First-principles data

According to r2SCAN+rVV10, initially bare In0.5Ga0.5As(110), after adsorbing 5.5 Cl per nm² (1.46 nm² cell) (remark: a rebuilt layer, which a real surface needn't reach; from a provisional projection; the alloy is an ordered stand-in) has a mean Cl-In ICOHP (added Cl bonded to 1 Ga and 1 In) of -3.26 eV, a mean Cl-In bond order ICOBI (added Cl bonded to 1 Ga and 1 In) of 0.48, a mean Cl-Ga ICOHP (added Cl bonded to 1 Ga and 1 In) of -4.60 eV and a mean Cl-Ga bond order ICOBI (added Cl bonded to 1 Ga and 1 In) of 0.62.